Compound; Case; Theory; Remark; Result
freestanding (101)-oriented tetragonal HfO₂ (P42/nmc) thin film with a thickness of 6 cation layers; clean (1×2) slab, indexed to a 3.6 Å × 3.6 Å × 5.2 Å cell; PBEsol on r²SCAN+rVV10 geometries; not checked against measurements; total energy of the corresponding bulk phase relative to the bulk m-phase (P21/c) 134.8 meV per cation
substrate-free Hf₀.₅Zr₀.₅O₂ film with a thickness of 8 cation layers, cut parallel to the (111) plane of the polar Pca21 crystal; polar axis c, Hf and Zr in alternate planes, in-plane lattice relaxed, with areas as cut, bare; r²SCAN+rVV10; not checked against measurements; "total energy of the corresponding bulk phase relative to the bulk m-phase (P21/c) 38.7 meV per cation; difference in vacuum energy level, positively poled face minus negatively poled face -3.29 eV"
substrate-free ZrO₂ film with a thickness of 8 cation layers, cut parallel to the (101) plane of the polar Pca21 crystal; polar axis [001], positive face: F⁻ added, negative face: O → F, 2 each per 37 Å²; HSE06 on r²SCAN+rVV10 geometries; not checked against measurements; "total energy of the corresponding bulk phase relative to the bulk m-phase (P21/c) 62.7 meV per cation; difference in vacuum energy level, positively poled face minus negatively poled face 1.88 eV; shift in bulk-based ionization potential from the bare-slab value (averaged over both surfaces) -0.06 eV"